crystal, symmetry, system, method, remark, result
Mg2CdHg4Te7, Cm, -, DFT-PBEsol, -, calculated energy gap between occupied and unoccupied states 0.000 eV
Re₆Fe₆Al₃Ga, "Fmm2, #42", -, optPBE-vdW, -, average DOS within approximately ±0.4 eV of the Fermi level 0.963 states/eV per atom; spin polarization near the Fermi level -12.21 %; maximum spin magnetic moment on a single atom 2.269 μB
Ti₂AlC MAX phase, -, "Sc_Ti, 1 in 16", DFT-r2SCAN, -, unit-cell parameter a 3.068 Å; c-axis lattice parameter 13.79 Å; average nearest-neighbor distance at the 3-coordinate dopant site 2.230 Å; change in average atomic volume 1.392 %
ZrUS₂Se₂, "Pmn2₁, #31", -, MACE-MPA-0 (machine-learned potential), -, atomic volume 20 Å³/atom
Li2SiGe3As6, P1, -, DFT-PBEsol, -, atomic volume 22 Å³/atom
ZrMo₃S₈, "P-6m2, #187", "In_Mo (site 2 of 2), 1 in 9", DFT-r2SCAN, -, average DOS within approximately ±0.4 eV of the Fermi level 0.240 states/eV per atom
zirconium orthosilicate, "C2/c, #15", -, DFT-PBEsol, doubtful: it relaxed to a cell whose proportions differ from the given one's by over 8%, electron effective mass 3.46 m0
In₇GaAsSb₇, "P1, #1", "neutral V_In (site 5 of 7), 48-atom cell, from the pure elements", SevenNet-0 (machine-learned potential), -, defect formation energy 1.9 eV
MgCdS₂(11-20) slab, "R3m, #160", 8.1 Å film, DFT-PBEsol, -, CBM depth below vacuum 3.9 eV
CsI₄(0 0 1) slab, "P2₁/c, #14", 10.2 Å film, DFT-PBEsol, -, CBM depth below vacuum 3.7 eV
CdHgSe2, Cm, -, DFT-PBEsol, -, unit-cell parameter a 14.35 Å; cell length b 4.332 Å; c-axis lattice parameter 7.483 Å; mass density 6.829 g cm⁻³; mean distance to the closest neighbouring atom 2.644 Å; β angle of the conventional unit cell 100.1 deg
CoNi₄Cu₃(11-20) slab, "P3m1, #156", 6.2 Å film, DFT-PBEsol, -, magnetic moment 0.5 Bohr magnetons per atom
TaVWMo, "Cmmm, #65", -, PBEsol+DMFT, -, largest long-lived d-shell local moment in the paramagnetic state 0.129 μB; maximum short-time (τ = 0) d-shell moment 1.799 μB; quasiparticle mass enhancement 1.096
Ti₂Ge(0 0 1) slab, "I4/mmm, #139", 7.1 Å film, r2SCAN+SOC, -, workfunction 3.5 eV
TiPdNiGa, F-43m, "(110) surface, 4.2 Å film", DFT-r2SCAN, -, average DOS within approximately ±0.2 eV of the Fermi level 0.940 states/eV per atom
La5Ni2Sb, Fmmm, "Bi substituting for Sb, 1 in 4", DFT-PBEsol, -, unit-cell parameter a 11.27 Å; cell length b 11.29 Å; c-axis lattice parameter 13.54 Å; average nearest-neighbor distance at the 10-coordinate dopant site 3.419 Å; change in average atomic volume 0.619 %
Mg₃IrCu(1 1 0) slab, "Cmcm, #63", 8.6 Å film, DFT-HSE06, -, calculated E_g 0.0 eV
CdZnS₂(1 0 0) slab, "Pmn2₁, #31", 3.9 Å film, vdW-DF-C09, -, ionization potential (IP) 6.3 eV
Ag2TeS, P1, "Pt substituting for Ag (site 3 of 4), 1 in 16", DFT-HSE06, -, calculated largest spacing between adjacent energy levels near the Fermi level 0.554 eV; calculated energy gap between occupied and unoccupied states 0.000 eV
α-copper gallium oxide, -, -, DFT-PBEsol, -, E_onset (α = 10 μm⁻¹) 2.566 eV; power reflection coefficient at 589 nm 22.60 %; refractive index at 589 nm 2.812; extinction coefficient κ (λ = 589 nm) 0.014; refractive index at 193 nm 1.685; extinction coefficient κ (λ = 193 nm) 1.071
YNbSi(0 0 1) slab, "I4/mmm, #139", 15.5 Å film, DFT-HSE06, -, workfunction 2.6 eV
La₆RhCo₂, "P-31m, #162", -, HISS, -, average DOS within approximately ±0.2 eV of the Fermi level 0.735 states/eV per atom
Ba₃SrTa₂O₉, "P-3m1, #164", -, DFT-PBEsol, -, elastic modulus C44 52.30 GPa; isotropic Poisson ratio (VRH) 0.283; longitudinal acoustic velocity (polycrystalline average) 4.826 km s⁻¹; transverse elastic wave velocity in the polycrystal 2.656 km s⁻¹; Debye temperature from elastic constants 354.1 K
SnZrO₃, "R-3, #148", "2D slab, 2 layers", TASK, -, CBM depth below vacuum 1.9 eV